Within r2SCAN, the (100) surface of SrInP (Pnma) (14.8 Å film) is found to have a calculated electronic band gap of 0.00 eV.
RuNb3 (Immm, #71) was studied in HSE06, where its calculated electronic band gap equals 0.00 eV.